HgPt35S36 (Pmmm)
functional: r2SCANh
net magnetic moment μ: 0.00 Bohr magnetons per atom

Ga3LiMg3Te8 (Pc)
functional: r2SCAN meta-GGA
net magnetic moment μ: 0.00 Bohr magnetons per atom

Ir2TaMo3N3 (P63mc)
functional: r2SCAN meta-GGA
net magnetic moment μ: 0.00 Bohr magnetons per atom

Hf2GeSi (Pmma)
functional: r2SCAN meta-GGA
net magnetic moment μ: 0.00 Bohr magnetons per atom

Ba3Ca3Ga2Ir (P-62m)
functional: r2SCAN meta-GGA
net magnetic moment μ: 0.00 Bohr magnetons per atom

KN9Sc6Zr2 (P-3m1)
functional: r2SCAN meta-GGA
net magnetic moment μ: 0.00 Bohr magnetons per atom

CaCl6Cs2Ge (Fm-3m)
functional: r2SCAN meta-GGA
net magnetic moment μ: 0.00 Bohr magnetons per atom

NNb4O3 (Pm-3n)
functional: r2SCAN meta-GGA
net magnetic moment μ: 0.00 Bohr magnetons per atom